Simulation summary

Al at the Σ13 (431)[-111] symmetric tilt grain boundary in fcc Cu, one solute atom per 0.98 nm² by DFT (r2SCAN) (remark: this method missed its lab check) => E_seg,min (from a bulk Cu substitutional site, negative if bound) -0.17 eV